## CrMnSi in P3m1
PBEsol results
remark: the magnetic order is undecided
maximum local magnetic moment: 0.36 μB
magnetic polarization J: 0.13 T
absolute value of the spin polarization at E_F: 7 %
min(E_non-FM) − E_FM: 1 meV per magnetic atom

## FeIr4Ti2Zn in P4/mmm
r²SCAN results
maximum local magnetic moment: 3.43 μB
magnetic polarization J: 0.46 T
absolute value of the spin polarization at E_F: 45 %
min(E_non-FM) − E_FM: 18 meV per magnetic atom

## CoF6Sr in R-3m
r2SCAN+U results
maximum local magnetic moment: 0.89 μB
magnetic polarization J: 0.00 T
min(E_non-FM) − E_FM: -1 meV per magnetic atom

## Au2KO4 in I41/a
PBE results
maximum local magnetic moment: 0.16 μB
magnetic polarization J: 0.10 T
absolute value of the spin polarization at E_F: 97 %
min(E_non-FM) − E_FM: 1 meV per magnetic atom